Computed values

We ran PBEsol on an I-for-Se substitution (site 2 of 4) in 4Ha-NbSe₂ (1 in 24) (remark: doubtful) and found that its mean density of states in a window of roughly ±0.4 eV centred on EF is 0.682 states/eV per atom.

When the (11-20) surface of wurtzite CuCl in P63mc (3.8 Å film) is calculated with LDA, the E_vac − E_CBM is 3.7 eV.